DFT results

compound & space group & case & theory & remark & nearest-neighbour Mg–Se distance, charge state -2 [Å] \\
\hline
cristobalite-like GeSe₂ & #122 & Mg interstitial (Mgᵢ) & r2SCAN+rVV10 & this charge state isn't settled & 2.56 \\